Simulation summary

Compound, System, Functional, Remark, Smallest-magnitude principal component of A(²⁷Al) [MHz], Intermediate-magnitude principal component of A(²⁷Al) [MHz], Largest-magnitude principal value of the ²⁷Al hyperfine tensor [MHz]
AlN (aluminum nitride), "oxygen replacing nitrogen paired with yttrium replacing aluminum, charge 0, spin 1/2, about C1 symmetry, nucleus: Al with 4 N at 1.85 to 1.90 Å, 5.37 Å from the atom with the most spin", HSE, this charge is never the stable one; the isotropic part lacks core polarization, 13.3, 13.6, 15.6
theta-alumina, "hafnium replacing aluminum paired with silicon replacing aluminum, charge -1, spin 1/2, on the Al site with 4 O at a mean 1.77 Å and the Al site with 6 O at a mean 1.93 Å, about Cs symmetry, nucleus: Al with 4 O at 1.76 to 1.81 Å, 2.98 Å from the atom with the most spin, mean of 2 alike", HSE, the isotropic part lacks core polarization, 53.6, 54.5, 87.8